Calculated properties

| Compound | Space group | System | Theory | Remark | Substitution energy E_sub [eV] |
|---|---|---|---|---|---|
| monoclinic MgAgSe₂O₆ | C2/m, No. 12 | antimony replacing selenium, 1 of 6 replaced | HSE06 hybrid DFT | doubtful: the cells may be in different spin or electronic states, so their differences needn't come from the stated change | -0.03 |
| tetragonal Ti₃NbMoAl₃ | P4mm, No. 99 | gallium replacing aluminum (next to 4 Al, 4 Nb and 4 Ti), 1 of 12 replaced | vdW-DF-cx | doubtful: it includes the strain energy of another functional's geometry | -0.15 |
| HfSbS₄ | - | fluorine replacing sulfur (next to 2 Hf and 1 Sb) in a sheet, 1 of 24 replaced | SevenNet-l3i5 (machine-learned potential) | - | -3.00 |
| orthorhombic Sn₇Ge₂Si₅ | Imm2, No. 44 | indium replacing tin (site 6 of 7), 1 of 14 replaced | PET-MAD-S 1.6 (machine-learned potential) | - | 0.00 |
| SrSc2FeO6 | R-3 | Co substituting for Fe, 1 in 4 | r2SCAN+rVV10 | doubtful: the cells may differ in a second way, such as a distortion that only some of them made, so their differences needn't come from the stated change | 1.09 |
| orthorhombic dicalcium cuprate (Ca₂CuO₃) | Immm, No. 71 | indium replacing copper, 1 of 5 replaced | MACE-MPA-0 (machine-learned potential) | - | 0.28 |
| L12 Fe₃Ge | - | scandium replacing iron, 1 of 24 replaced | SOGGA | doubtful: it includes the strain energy of another functional's geometry | -0.01 |
| chalcopyrite cadmium silicon phosphide | - | titanium replacing cadmium, 1 of 10 replaced | HSE06 hybrid DFT | - | -0.48 |
| VGa2Al8 | P-1 | Zn substituting for Ga, 1 in 6 | PET-OMat-S (machine-learned potential) | - | -0.03 |
| CeMnNi4 | F-43m | La substituting for Ce, 1 in 4 | r2SCAN meta-GGA | - | 0.64 |
| cubic CrMnFeGa | F-43m, No. 216 | copper replacing manganese, 1 of 8 replaced | DFT (PBEsol) | - | 0.61 |
| cubic NaPt₃O₄ | Pm-3n, No. 223 | nitrogen replacing oxygen, 1 of 16 replaced | MACE-MPA-0 (machine-learned potential) | - | 2.06 |
| rhombohedral Sc₃Zr₅N₈ | R-3m, No. 166 | carbon replacing nitrogen (next to 3 Sc and 3 Zr), 1 of 16 replaced | SevenNet-l3i5 (machine-learned potential) | - | 1.83 |
| pyrite-type GeN₂ | - | tin replacing germanium, 1 of 8 replaced | LAK | doubtful: it includes the strain energy of another functional's geometry | 0.80 |
| trigonal Ta₂W₂S₇Te | P3m1, No. 156 | phosphorus replacing sulfur (site 5 of 7), 1 of 21 replaced | BEEF-vdW | doubtful: it includes the strain energy of another functional's geometry | 2.02 |
| tetragonal Cs₂MgSnTe₄ | I-42m, No. 121 | rubidium replacing cesium, 1 of 8 replaced | r2SCAN meta-GGA | - | 0.11 |
| monoclinic PbCd₄S₃Se₂ | C2/m, No. 12 | zinc replacing cadmium (next to 3 S and 3 Se), 1 of 12 replaced | DFT (PBEsol) | - | 0.20 |
| LaNbPO | P4/nmm | N substituting for O, 1 in 8 | HSE06 hybrid DFT | - | 4.73 |
| Li3NbO4 | I-43m | Al substituting for Nb, 1 in 4 | DFT-LDA | doubtful: it includes the strain energy of another functional's geometry | 4.92 |
| ZrNiSi | P4/nmm | Al substituting for Ni, 1 in 8 | r2SCAN meta-GGA | - | 0.46 |
| trigonal SrCa₃Cu₄ | P3m1, No. 156 | scandium replacing calcium (site 3 of 3), 1 of 12 replaced | r2SCAN meta-GGA | - | 0.41 |
| tetragonal CdSnZn₂Te₄ | I-4, No. 82 | antimony replacing cadmium, 1 of 4 replaced | DFT (PBEsol) | doubtful | 1.88 |
| tetragonal Sr₂Pd₄P₃Sb | P-4m2, No. 115 | tin replacing antimony, 1 of 4 replaced | PET-OMAD-S (machine-learned potential) | - | -0.07 |
| Y8GeP3Te4 | R-3m | Br substituting for Te (site 1 of 2), 1 in 8 | DFT (PBEsol) | - | 0.12 |